Simulation summary

We ran HSE06 on r2SCAN geometries on Ta_Si at the perfect screw dislocation in SiC [F-43m] (Burgers vector 1/2⟨110⟩, line along ⟨110⟩, core structure: glide set, reconstructed with a double period, one defect per 12.3 Å of line) (remark: the same calculation in r2SCAN missed its lab check in Si) and found that its binding energy to the dislocation (positive = attractive) at a Fermi level 0.49 eV above the VBM is 1.23 eV and its binding energy to the dislocation (positive = attractive) at a Fermi level 2.23 eV above the VBM is 1.49 eV.
When polar orthorhombic HfO2 (space group Pca2_1) with 6.25% of the cations replaced by Mg and 12.5% by Ta (stress-free, single Hf26Ta4Mg2O64 special quasirandom structure, collective polarization reversal through the Pbcm intermediate with oxygen crossing the cation planes) is calculated with r2SCAN (remark: the same calculation in r2SCAN+rVV10 missed its lab check; real films switch at far lower fields), the theoretical intrinsic coercivity from the steepest slope of the polarization-reversal path, forward is 18.1 MV/cm and the intrinsic switching field from the maximum slope of the energy path, backward is 19.7 MV/cm.
We ran r2SCAN+rVV10 on the etch step *TaF + *F → TaF2(g) (the Ta is an adatom, and takes F from the terrace) on F-covered Ta(110) (0.8 F atoms per nm² on the terrace) (lateral cell area of 1.23 nm²) and found that its net Bader charge on the reacting F atom at the saddle point is -0.77 e.
We ran PBEsol on interfacial Cu replacing Sc in the CSL-matched Al3Sc/3C-SiC (111)/(111) interface with Si-terminated 3C-SiC (interfacial solute density of one atom per 1.16 nm², 4:13 surface cells in coincidence at 13.9°, SiC side strained by 4.1% and 4.1%) (remark: not checked against measurements; an idealized interface, with no sites tried inside the SiC) and found that its minimum segregation energy over all sites, relative to a substitutional site in bulk Al3Sc (negative if bound) is -1.44 eV.
When a pair made of a F-on-O substitution and a Sc-on-Hf substitution in ferroelectric orthorhombic HfO2 (S = 1/2 center of charge +1 and roughly C1 symmetry, on the O site coordinated by 3 Hf at 2.10 Å on average) is calculated with r2SCAN on HSE06 geometries (remark: a lower, rearranged state exists; the electron may be partly the host's own), the net spin magnetization summed over all F sites is 0.00 electrons, the net spin magnetization summed over all Hf sites is -0.03 electrons, the net spin magnetization summed over all O sites is 1.04 electrons and the net spin magnetization summed over all Sc sites is -0.01 electrons.
We ran DLPNO-CCSD(T)/CBS//B3LYP-D4 plus ωB97M-V/SMD solvation on the aqueous oxidation of the Si-P bond of SiH2(OH)-PH2 (a cluster model of phosphorus-doped silicon) by H2O2 with HF (+3 explicit H2O, [preassociated etchant] = 1 M, stepwise oxidation) (remark: this method missed its lab check) and found that its ΔG‡(25 °C, largest rise from reactants or any earlier minimum) is 85.4 kJ mol⁻¹ and its log10(k_Eyring/s⁻¹) per bond at 25 °C with 1 mol/L pre-associated etchant is -2.2.
We ran transition-state theory with Eckart tunneling on ωB97M-V//ωB97X-D3(BJ) on the gas-phase abstraction Ru(Me-amd)2(CO)2 + OH → Ru(CH3NC(CH2)NCH3)(Me-amd)(CO)2 + H2O (Me-amd: N,N'-dimethylacetamidinate) (remark: not checked against measurements) and found that its log₁₀ of the second-order rate constant (cm³ molecule⁻¹ s⁻¹) in the infinite-pressure limit at 100 °C is -13.7, its log₁₀ of the second-order rate constant (cm³ molecule⁻¹ s⁻¹) in the infinite-pressure limit at 200 °C is -13.6, its log₁₀ of the second-order rate constant (cm³ molecule⁻¹ s⁻¹) in the infinite-pressure limit at 300 °C is -13.4 and its log₁₀ of the second-order rate constant (cm³ molecule⁻¹ s⁻¹) in the infinite-pressure limit at 400 °C is -13.3.
We ran r2SCAN on an O atom (bonded to 1 In, 1 Ga and 2 Zn; to 1 In, 1 Ga and 1 Zn without the defect; 2.96 Å from the defect) at an O vacancy with one H 2.7 Å away (charge -1; as H on metal; the missing O was bonded to 2 In and 1 Ga; the metals nearest to the vacant site are In at 1.5 Å, Ga at 1.7 Å, In at 2.9 Å, Zn at 3.2 Å and In at 3.3 Å) in amorphous indium gallium zinc oxide with an atomic ratio of In:Ga:Zn = 3:1:1 (remark: such values missed their lab check; a learned potential made the glass; metals trap two of the electrons, and in HSE06 such forms are almost never as stable as charge +1; includes a lasting rearrangement of the glass) and found that its ¹⁷O QCC (C_Q) is 4.59 MHz and its asymmetry ηQ of the quadrupole coupling tensor is 0.66.